Calculated properties

[HSE06 ΔSCF] a-Al2O3/a-InGaZn4O7 stack, Al atom (bonded to 4 O at 1.70 to 1.94 Å; 3.1 Å from the defect's centre; 0.3 Å into the amorphous InGaZn4O7 from the interface) at an O vacancy (charge +2; 1.0 Å into the amorphous InGaZn4O7 from the interface) in a stack (remark: atoms' shifts narrowly missed their lab check; one small model of the interface; includes a wider rearrangement of the stack; the frozen core made Al's shifts 12% off in test molecules): core-level Al 2p binding-energy shift (relative to the same atom without the defect) = 0.45 eV
[r²SCAN] HfN in Fm-3m, N vacancy at the coherent twin boundary through the cations on (111) (remark: not checked against measurements; the reference site may not be converged): segregation energy (on the site nearest the fault plane, negative if bound) = 0.107 eV
[ωB97X-D3(BJ)] gas-phase ligand-exchange reaction RuF5 + GeH4 → RuHF4 + GeH3F: reaction entropy at 298 K and 1 bar = 16.9 J/(mol K), zero-point contribution to the reaction enthalpy = 2.3 kJ/mol
[optB88-vdW//rev-vdW-DF2] reaction SiH3N(CH3)2* → N(CH3)2* + SiH3* on Si-terminated CoSi2(111) precovered with 3.4 acac per nm², 1.49 nm² cell, acac: acetylacetonate (remark: the same calculation in rev-vdW-DF2 missed its lab check on clean surfaces' barriers; the surface itself rearranges; the layer rearranges into a lower form than its reference; an adsorbed state may be short-lived; it may split as it lands; the layer has a lower arrangement that the search missed; counts from the reactant's rearranged layer; the top may be too high, as its layer is in a higher form than the reactant's): activation barrier from the adsorbed reactant = 1.69 eV
[RPBE//rev-vdW-DF2] the reaction HI* → H* + I* on Mo(110) precovered with 1.7 C6H6 per nm², 1.75 nm² cell: activation barrier from the adsorbed reactant = 0.06 eV, reverse activation barrier from the separately adsorbed products = 2.42 eV
[r²SCAN+rVV10] SrTiO3 with an amorphous structure, reaction Ti-O + HF → Ti-F + H-O of one molecule with one Ti-O bond, lowest obtained in a survey of bonds of the same type (remark: this method missed its lab check on reaction energies; a learned potential made the glass; the search is unsure in glasses with a metal; the attacked bond doesn't fully break): reaction energy (from the free gas and the empty glass, negative if favourable) = -2.25 eV
[ωB97M-V/C-PCM//B3LYP-D4] aqueous-phase Si–H scission by NH2O⁻ in the Si(SiH3)(OH)2-H cluster model of Si, explicit solvation by 3 further H2O, 1 mol dm⁻³ etchant, by an associative mechanism (remark: this method missed its lab check): Gibbs energy of the product complex relative to the separated reactants (25 °C) = -104.5 kJ/mol
[r²SCAN+rVV10] a free-standing (101) film of 6 cation layers cut from anatase (I41/amd) TiO2, 2×1 cell, bare, doped with 2 Sc for Ti and 1 O vacancy per 39 Å² cell, dopants in the second cation layer (remark: not checked against measurements): solution energy (taking up bixbyite Sc2O3 and giving off rutile TiO2) = 1.026 eV per Sc, change on doping in the vacuum-level step (face near the dopants minus far face) = -0.53 eV
[HSE] monoclinic zirconia, (Sr_{Zr}–V_{O}) defect complex, lowest-energy configuration for each charge state (remark: not checked against measurements): change in formation energy at a hydrostatic volume change of -1.5% (charge -2, Fermi level at the valence band top) = 184 meV, change in formation energy at a hydrostatic volume change of +1.5% (charge -2, Fermi level at the valence band top) = -175 meV, change in formation energy at -2% biaxial strain in the (001) plane (charge -2, Fermi level at the valence band top) = 590 meV, change in formation energy at +2% biaxial strain in the (001) plane (charge -2, Fermi level at the valence band top) = -501 meV, change in formation energy at -1% strain under uniaxial stress along [100] (charge -2, Fermi level at the valence band top) = 104 meV, change in formation energy at +1% strain under uniaxial stress along [100] (charge -2, Fermi level at the valence band top) = -114 meV
[r²SCAN] cubic diamond (carbon), (Al_{C}–N_{C}) defect complex, charge -1, Cs symmetry, atom: the defect's N, with 2 C and 1 Al as neighbours: single-atom (Einstein) wavenumber (stiffest axis, with all other atoms held) = 1057 cm-1, single-atom (Einstein) wavenumber (middle axis, with all other atoms held) = 1001 cm-1, single-atom (Einstein) wavenumber (softest axis, with all other atoms held) = 669 cm-1
[BEEF-vdW on rescaled rev-vdW-DF2 geometries] subsurface interstitial H under the ferromagnetic Co(0001) surface, the most weakly bound atom of an adsorbed layer of 14.7 H atoms/nm² (7 per cell), with the others left on the surface, most stable site up to 2.15 Å deep (remark: the same calculation in rev-vdW-DF2 missed its lab check on pure metals): energy relative to H on the surface = 0.54 eV
[r²SCAN] monoclinic hafnium oxide, (S_{O}–Li_{i}) defect complex, charge +1, on the O site with 3 Hf at 2.04 to 2.14 Å, atom: Hf with 6 O at 2.03 to 2.41 Å, 1 S at 2.37 Å and 1 Li at 2.49 Å, 2.4 Å from the defect: Bader charge of Hf (ground state) = 2.50 e, change in the Bader charge of Hf (from the perfect crystal) = -0.15 e
[GGA-PBEsol] a-InGaZnO4 with 6.9 surface OH sites per nm², band of the Ga-O stretch of OH bonded to Ga (mixed with the rock of CH3 bonded to Ga; the higher in wavenumber of 2 such; one mode per cell) at the reacting site before the step O-GaMe2* + H2O → O-GaMe(OH)* + CH4 (earlier: GaMe3 binds at O-H and loses Me as CH4), supercell cross-section 1.2 nm² (remark: not checked against measurements; one small patch, and a learned potential made the glass; noisy force constants): infrared intensity (per cell, field normal to the surface) = 15 km/mol
[B3LYP-D4/C-PCM] second transition state in the aqueous cleavage of the Si-C bond of Si(CH3)(OH)2-CH3 (a cluster model of a low-k organosilicate) by F⁻, 3 further explicit waters, etchant at 1 mol/L, associative path; at this point: Si-C breaks and H transfer: Si-C distance (bond to the leaving group) = 2.557 Å, magnitude of the imaginary frequency = 1003 cm-1
[HSE06-D3(BJ) on r²SCAN+rVV10 geometries] CdCl2-on-GaSe bilayer (parallel, AbbA BcA → AbbA CaB sliding), stacking listed bottom to top, anions in uppercase, layers strained to a common in-plane lattice constant (remark: not checked against measurements): change in the electrostatic potential step (vacuum above minus below) = -5.9 mV, switchable 2D polarization (half the magnitude of the change in the vertical dipole per area) = 0.026 pC/m
[RPBE at r²SCAN's lattice] hexagonal lanthanum oxide in #164, H_{i}, charge -1, D3d symmetry, local vibrational mode: the highest of 3, 2-fold degenerate: harmonic wavenumber (70-site cell, one k-point) = 969 cm-1
[rev-vdW-DF2] hydroxylated α-Al2O3(0001) surface with 15.3 bridging OH groups per nm², band of the bend of OH bonded to two Al (the 2nd highest in wavenumber of 3 such; one mode per cell) at the reacting site before the step Ru(dmbd)(CO)3 → Ru(dmbd)(CO)2* + CO (dmbd = 2,3-dimethylbutadiene), supercell cross-section 1.4 nm² (remark: such values missed their lab check in r2SCAN+rVV10; less sure, as it couples to atoms that were held): harmonic wavenumber = 795 cm-1
[r²SCAN+rVV10 on rescaled rev-vdW-DF2 geometries] single Ta-for-Si substitution 4.6 Å deep in the Si/Ti-terminated C54-TiSi2(131) slab, crystal axes a, b, c in order of increasing length (remark: the same calculation in rev-vdW-DF2 missed its lab check on pure metals): substitution energy (Ta taken from solid Ta, Si returned to solid Si) = 1.58 eV
[DD-RSH-CAM] ScAl7N8 in Cm, Ag on Al's site, an ordered alloy, on the 2a site with 4 N neighbours at a mean 1.91 Å (remark: a further charge may be stable): lowest stable charge = -2 e
[HSE] As vacancy with added NH near the interface of Al2O3 on As-terminated In0.5Ga0.5As(001), 1.1 Å deep in In0.5Ga0.5As, interface 1, top As-terminated In0.5Ga0.5As(001)/Al2O3 interface (remark: one site in one model; one charge is only metastable; includes a wider rearrangement of the stack; this method missed its lab check): transition level above valence band of In0.5Ga0.5As (+1/0) = 1.36 eV, transition level above valence band of In0.5Ga0.5As (+1/-1) = 0.92 eV
[r²SCAN] silicon-doped InSb (F-43m) with a dopant concentration of 9.0×10²⁰ atoms/cm³ (6.25% of the antimony replaced), non-SOC calculation, ordered array of charge-neutral dopants, undoped r2SCAN+rVV10 cell parameters (remark: not checked against measurements): Fermi level below the valence band edge (undoped host with as many holes in rigid bands) = 0.307 eV, density of states at the Fermi level (undoped host with as many holes in rigid bands) = 4.8e+21 per eV per cm³
[r²SCAN+rVV10//rev-vdW-DF2] SiHCl3 adsorbed on Si-terminated tetragonal MoSi2(112) precovered with 3.6 (Cp) per nm², 1.65 nm² cell (remark: the same calculation in rev-vdW-DF2 missed its lab check on clean surfaces; the search may have missed a lower arrangement of the layer; the clean surface's cell may differ in width): change in adsorption energy from the clean surface (positive if weaker) = 0.04 eV
[optB88-vdW//rev-vdW-DF2] reaction ZrCp2Cl2* → ZrCpCl2* + (Cp)* on Si-terminated ZrSi2(021) (axes c < a < b) (remark: this method puts whole depositions too far uphill): reaction energy (each species adsorbed separately) = -0.80 eV
[r²SCAN+rVV10] β-Ga2O3 (010) surface without adsorbates, N atom (bonded to 2 C and Hf) of intact adsorbed Hf(NMe2)4, adsorbate coverage of 0.73 per nm² (remark: the surface is metastable, as it has a lower form; partly dissociated, with a bond stretched by over 18%; a bond of the surface opens): bond length N-C = 1.45 Å, bond length N-Hf = 2.10 Å, height above the adsorbate-free surface's top heavy atom = 3.7 Å
[PBEsol on HSE06 geometries] ordered Hf0.5Zr0.5O2 in #7, (Sc_{Hf}–Ta_{Hf}) defect complex, polar orthorhombic, layer-by-layer Hf/Zr ordering on (001), defect charge -1, total spin 1/2, defect point group ≈ C1: net spin on all the Hf atoms = 0.03 electrons, net spin on all the O atoms = 0.25 electrons, net spin on all the Sc atoms = 0.00 electrons, net spin on all the Ta atoms = 0.54 electrons, net spin on all the Zr atoms = 0.17 electrons
[HSE06 on r²SCAN geometries] In-Ga-O in the amorphous phase (In:Ga at. ratio 1:2), O atom (bonded to 1 In and 2 Ga; 3.21 Å from the defect) at interstitial H (charge +1; as a hydroxyl; nearest metals Ga at 2.4 Å, Ga at 2.4 Å, Ga at 3.0 Å, Ga at 3.1 Å and In at 3.4 Å) (remark: such values missed their lab check; a learned potential made the glass): quadrupole coupling C_Q of ¹⁷O = 4.85 MHz
[rev-vdW-DF2] HCO(ad) on a Rh(111) slab preloaded with 1.9 C5H4Et groups per nm², cell cross-section 1.57 nm^2: net Bader charge on the adsorbate = -0.49 e, work function change on adsorption = 0.06 eV, highest harmonic wavenumber of the adsorbate = 2809 cm-1
[GGA-PBEsol] OH-terminated α-cristobalite SiO2(101) with 4.9 single Si-OH groups per nm², band of the umbrella of CH3 bonded to O (3 modes per cell) at the reacting site after the step O-H* + Si(nPr)(OMe)3 → O-Si(OMe)3* + C3H8, supercell cross-section 1.6 nm² (remark: such values missed their lab check in r2SCAN+rVV10; the product may have lower forms): harmonic wavenumber (intensity-weighted mean) = 1411 cm-1
[DD-r²SCAN] hexagonal gallium nitride, (Mg_{Ga}–Zn_{Ga}) defect complex, total magnetic moment 2 μB for q = 0 and 1 μB for q = -1: transition level above valence band (0/-1) = 0.41 eV, transition level below conduction band (0/-1) = 3.28 eV
[r²SCAN+rVV10 on rescaled r²SCAN geometries] ruthenium dioxide (RuO2) in #136, Cl trapped at a vacancy of O, Cl adjacent to 3 Ru and 5 O (remark: not checked against measurements; run without spin, though r2SCAN would give the crystal moments): binding energy of interstitial Cl to the vacancy (positive if they attract, without zero-point energy) = 6.47 eV, binding energy of interstitial Cl to the vacancy (positive if they attract, with zero-point energy from r2SCAN) = 6.46 eV
[B2GP-PLYP-D3(BJ)//ωB97X-D3(BJ)] gas-phase dissociative ionization e⁻ + PMe2(OiPr) → PMe(OiPr)⁺ + CH3 + 2 e⁻ (remark: not checked against measurements): thermochemical threshold energy at 0 K = 9.79 eV
[ωB97M-V//r²SCAN+rVV10] surface site with coordination number 5 on α-AlF3(01-12), ligand transfer F* + SiCl(CH3)3 → Cl* + SiF(CH3)3, which hands Cl to a top Al atom (originally bonded to 5 F), 1.92 nm^2 surface supercell (remark: not checked against measurements): adsorption energy before reaction (negative if bound) = -1.13 eV, reaction energy (from the separated reactants to the adsorbed products, before desorption) = -1.21 eV